First-principles data

Compound & Case & Theory & Remark & 0/-1 trap level above the valence band edge of amorphous La$_{2}$O$_{3}$ [eV] & Separation between the amorphous La$_{2}$O$_{3}$ conduction-band edge and the 0/-1 trap level, E$_{C}$ − E$_{t}$ [eV] & 0/-1 trap level above the valence band edge of amorphous SiO$_{2}$ [eV] & Separation between the amorphous SiO$_{2}$ conduction-band edge and the 0/-1 trap level, E$_{C}$ − E$_{t}$ [eV] \\
\hline
interstitial O near the a-La$_{2}$O$_{3}$/a-SiO$_{2}$ interface & a-SiO$_{2}$, 4.8 Å from interface 2, bonding 1 O + 1 Si (charge 0) / 2 Si (charge -2) & HSE & one site in one model; a metastable level; this method missed its lab check & 1.74 & 2.99 & 3.95 & 3.53 \\